Within r2SCAN, an In atom (bonded to 5 O at 2.05 to 2.59 Å) in low-density amorphous structure of InGaZnO4 at 5.53 grams per cubic centimetre (pristine structure from quench run 8) (remark: such values missed their lab check, which had only other elements; a learned potential made the glass; the sign means little, as η is near 1) is found to have a QCC C_Q for In-115 of -278 MHz and an asymmetry parameter of the nuclear quadrupole interaction of 0.93. An In atom (bonded to 5 O and 1 H; to 6 O without the defect; 2.14 Å from the defect) at an O vacancy holding one H (charge +1; as H on metal; the missing O was bonded to 4 In; nearest metals In at 2.1 Å, In at 2.3 Å, In at 2.3 Å, In at 2.5 Å and Ga at 3.5 Å) in amorphous In-Ga-Zn oxide (In:Ga:Zn = 3:1:2) was studied in LAK on r2SCAN geometries (remark: such values missed their lab check, which had only other elements; a learned potential made the glass), where its QCC C_Q for In-115 equals -96 MHz. Within HSE06 on r2SCAN geometries, an In atom (bonded to 6 O; 3.92 Å from the defect) at interstitial H (charge +1; as a hydroxyl; nearest metals Zn at 2.2 Å, Zn at 2.3 Å, In at 2.7 Å, In at 2.7 Å and In at 2.8 Å) in amorphous InGaZnO_x (In/Ga/Zn molar ratio 4/1/1) (remark: such values missed their lab check, which had only other elements; a learned potential made the glass; includes a lasting rearrangement of the glass; the sign means little, as η is near 1) is found to have a QCC C_Q for In-115 of 177 MHz. Within r2SCAN, an In atom (bonded to 5 O; 2.54 Å from the defect) at interstitial H (charge -1; as a hydroxyl; nearest metals In at 2.4 Å, In at 2.5 Å, In at 2.9 Å, Ga at 2.9 Å and Ga at 3.3 Å) in amorphous InGaZnO_x (In/Ga/Zn molar ratio 3/1/1) (remark: such values missed their lab check, which had only other elements; a learned potential made the glass; metals trap two of the electrons, and in HSE06 such forms are almost never as stable as charge +1) is found to have a QCC C_Q for In-115 of 405 MHz and an asymmetry parameter of the nuclear quadrupole interaction of 0.34. An In atom (bonded to 6 O; 3.89 Å from the defect) at an O vacancy (charge 0; the missing O was bonded to 2 In and 2 Zn; nearest metals Zn at 1.7 Å, In at 2.0 Å, In at 2.1 Å, Zn at 2.4 Å and In at 3.2 Å) in amorphous InGaZnO_x (In/Ga/Zn molar ratio 1/1/2) was studied in r2SCAN (remark: such values missed their lab check, which had only other elements; a learned potential made the glass), where its QCC C_Q for In-115 equals 218 MHz and its asymmetry parameter of the nuclear quadrupole interaction equals 0.83. An In atom (bonded to 6 O; 2.61 Å from the defect) at interstitial H (charge +1; as a hydroxyl; nearest metals Zn at 2.5 Å, In at 2.6 Å, In at 2.6 Å, Zn at 2.6 Å and Zn at 2.9 Å) in amorphous indium-zinc oxide (1:1 In:Zn) was studied in LAK on r2SCAN geometries (remark: such values missed their lab check, which had only other elements; a learned potential made the glass; includes a lasting rearrangement of the glass), where its QCC C_Q for In-115 equals -178 MHz. An In atom (bonded to 6 O at 2.14 to 2.34 Å) in amorphous indium-gallium oxide (3:1 In:Ga) (pristine structure from quench run 1) was studied in r2SCAN with semicore states (remark: such values missed their lab check, which had only other elements; a learned potential made the glass), where its QCC C_Q for In-115 equals -144 MHz. Within r2SCAN, an In atom (bonded to 4 O; 3.52 Å from the defect) at an O vacancy (charge 0; the missing O was bonded to 3 In and 1 Zn; nearest metals Zn at 1.7 Å, In at 2.1 Å, In at 2.1 Å, In at 2.6 Å and In at 3.5 Å) in amorphous InGaZnO_x (In/Ga/Zn molar ratio 2/1/1) (remark: such values missed their lab check, which had only other elements; a learned potential made the glass) is found to have a QCC C_Q for In-115 of 264 MHz and an asymmetry parameter of the nuclear quadrupole interaction of 0.81.